Simulation summary

| compound | case | theory | remark | E(TS) − E(adsorbed state) [eV] | transition-state energy relative to the separated reactants [eV] | reverse activation barrier relative to the adsorbed products [eV] |
|---|---|---|---|---|---|---|
| hydroxylated α-cristobalite SiO2(101) with 4.9 single silanols per nm² | etch step (*O)SiF3 + HF(g) → *OH + SiF4(g) (HF breaking the last Si-O back bond; once the site has reacted with 2 HF), 1.63 nm² cell | r2SCAN+rVV10 | this method missed its lab check on barriers | 1.30 | 0.56 | 1.00 |